Calculated properties

## TlCuMnSe2 (space group I-4m2, #119), neutral Se vacancy, 25-atom cell, from the pure elements
PET-OMat-S (machine-learned potential) results
remark: not the ground state
defect formation energy: 2.60 eV

## Ga3AlP2Sb2 (space group Pm), neutral P-on-Sb antisite (next to 4 Ga), 32-atom cell, from the pure elements
LDA results
remark: doubtful: it includes the strain energy of another functional's geometry
defect formation energy: -0.36 eV

## CaMg2PAs (space group P3m1, #156), neutral interstitial Ca, 30-atom cell, from the pure elements
PET-OMat-S+D3(BJ) (machine-learned potential) results
defect formation energy: 1.54 eV

## W2Mo7Pt3 (space group Pm, #6), neutral antisite Pt on the Mo sublattice (site 1 of 4), 24-atom cell, from the pure elements
r2SCAN results
remark: doubtful: it includes the strain energy of another functional's geometry
defect formation energy: -0.84 eV

## alpha-cristobalite GeO2 (space group P41212), neutral H interstitial, 24-atom cell, O-rich
HSE06 results
remark: doubtful: it includes the strain energy of another functional's geometry
defect formation energy: 2.23 eV

## CaB2H8 (space group P42/m, #84), neutral interstitial H, 44-atom cell, from the pure elements
WC results
remark: doubtful: it includes the strain energy of another functional's geometry
defect formation energy: 2.35 eV

## Mg3Y2Si3N8 (space group Pm, #6), neutral N vacancy (site 1 of 6), 32-atom cell, from the pure elements
PBEsol results
defect formation energy: 2.90 eV

## K2P3 (space group Fddd, #70), neutral K vacancy (10-fold site), 40-atom cell, K-rich
r²SCAN+D4 results
defect formation energy: 2.35 eV